We ran PBEsol on a (11-20)-oriented surface of wurtzite boron nitride (7.6 Å thin film) and found that its ionization potential is 6.7 eV.

We ran vdW-DF-C09 on a (11-20)-oriented surface of PtTe (platinum telluride) in R-3m (7.9 Å thin film) and found that its density of states within about 0.2 eV of the Fermi level is 0.483 states/eV per atom.

We ran r2SCAN on a gallium-on-tin substitution (Ga_Sn) in KSnAs (potassium tin arsenide) in P63mc (1 of 8 replaced) and found that its lattice constant a is 4.141 Å, its lattice constant c is 12.64 Å, its mean distance from the doped site to its 3 nearest neighbours is 2.533 Å and its change in volume per atom is -1.211 %.

When a (110)-oriented surface of white tin (tin) (8.4 Å thin film) is calculated with LDA, the density of states within about 0.2 eV of the Fermi level is 0.719 states/eV per atom.